DFT results

Within r2SCAN, NaGe2N3 in Cmc21 is found to have a shear modulus of 84 GPa and a Young's modulus of 213 GPa.
YAg6Zn6 in Immm was studied in r2SCAN, where its adsorption energy of H2O less that of NH3 by r2SCAN equals 0.216 eV.
monoclinic Zr4Zn2O in C2/m was studied in r2SCAN, where its shear modulus equals 72 GPa and its Young's modulus equals 182 GPa.
A C_i center in cubic Mg3HgS4 in P-43m was studied in r2SCAN, against HSE06's band edges, where its defect's donor level, below the conduction-band bottom equals 1.25 eV, its defect's acceptor level, above the valence-band top equals 2.47 eV and its defect's deepest level, from the nearer band edge equals 1.38 eV.
Within r2SCAN, rhombohedral RbPd2Te3 in R-3m is found to have a formation energy of -0.64 eV per atom.
Within HSE06, triclinic CaLa7Ta8O8N16 in P1 is found to have a volume of 13.1 Å³ per atom.
Ga4GeSb2Te in I-42m was studied in the study of doping limits (r2SCAN+rVV10, against HSE06's band edges), where its n-type doping limit below the conduction-band bottom equals 0.574 eV and its p-type doping limit above the valence-band top equals -0.05 eV.
Within r2SCAN, Th4PdAg in I422 is found to have a net magnetic moment of 0.00 μB per atom.